Calculated properties

| compound | space group | functional | result |
|---|---|---|---|
| monoclinic barium tin oxide BaSn2O3 | C2/m, monoclinic | r²SCAN+rVV10 shifted to the HSE06 gap | zero-frequency electronic refractive index 2.52; high-frequency relative permittivity 6.33; n(589 nm) 2.93; birefringence Δn at long wavelengths 0.343; 589 nm birefringence 0.825; direct-transition absorption onset at α = 1 × 10⁴ cm⁻¹ 1.58 eV |
| orthorhombic Sc2PdZn5 intermetallic | Cmcm, orthorhombic | DFT (r2SCAN) | nearest-neighbour spacing d(Zn–Zn) 2.47 Å; Pd–Zn nearest-neighbor distance 2.55 Å; Sc–Pd nearest-neighbor distance 2.79 Å; Sc–Zn nearest-neighbor distance 2.79 Å |
| Ni(NO3)3 | Ima2 | r²SCAN+U | principal component of the electric field gradient at the nickel site -0.38 ×10²¹ V/m²; Ni quadrupolar asymmetry parameter ηQ 0.66; Ni quadrupolar coupling constant CQ (absolute value) 1.49 MHz; frequency of the uppermost Ni NQR line 0.799 MHz |
| Ag3HfF7 | Cm | r²SCAN+SOC | energy separation of the spin-split valence bands 43 meV; conduction-electron spin splitting 0.00 meV |
| hexagonal lanthanum platinum boride LaPt4B | P6/mmm, hexagonal | DFT (r2SCAN) | absorption cross section per particle volume (C_abs/V) for a small sphere immersed in water, 400 to 700 nm 14 μm²/μm³; absorption cross section per particle volume (C_abs/V) for a small sphere immersed in water, 700 to 1350 nm 4.1 μm²/μm³ |
| cubic barium strontium zinc germanide BaSrZnGe | F-43m, cubic | DFT (r2SCAN) | mean Bader charge on barium atoms 1.12 e; mean Bader charge on strontium atoms 1.32 e; mean Bader charge on zinc atoms -0.67 e; mean Bader charge on germanium atoms -1.77 e |
| Au8Al2Ge | C2/m | DFT (r2SCAN) | rigidity modulus 16.6 GPa; Young modulus 47.5 GPa; Poisson ratio 0.43; crystallographic density Dx 14.9 g/cm3; inverse volume compressibility 115 GPa; elastic anisotropy (universal index) 2.4 |
| cubic Tl2TeCl6 | Fm-3m, cubic | r²SCAN+rVV10 shifted to the HSE06 gap | direct-transition absorption onset at α = 10 × 10⁴ cm⁻¹ 3.47 eV; coefficient of direct absorption for 589 nm light 0.00 per μm; theoretical maximum power conversion efficiency of a 0.5 μm thick solar cell from direct absorption 1.8 % |
| tetragonal cerium tungsten nitride Ce2WN4 | I4/mmm, tetragonal | DFT (r2SCAN) | formation energy from the elements -1.36 eV atom⁻¹ |
| tetragonal Ce2Rh2Tl intermetallic | P4/mbm, tetragonal | DFT (r2SCAN) | mean Bader charge on cerium atoms 1.36 e; mean Bader charge on rhodium atoms -1.10 e; mean Bader charge on thallium atoms -0.52 e |
| orthorhombic lanthanum nickel silicide LaNi2Si | Cmcm, orthorhombic | DFT (r2SCAN) | interband contribution to ε2 at 0.5 eV 69; interband contribution to ε2 at 0.75 eV 39; interband contribution to ε2 at 1 eV 26; interband contribution to ε2 at 1.25 eV 26; interband contribution to ε2 at 1.5 eV 19; interband contribution to ε2 at 2 eV 18 |
| C8H6N4 | P-1 | r²SCAN+rVV10 | electron effective mass for density of states calculations 8.4 m0; effective conduction band density of states (300 K) 6.2e+20 cm^-3; ΔE to next CB 0.05 eV; hole effective mass mh* 11 m0; mdh* 8.4 m0; valence band effective density of states Nv at 300 K 6.1e+20 cm^-3 |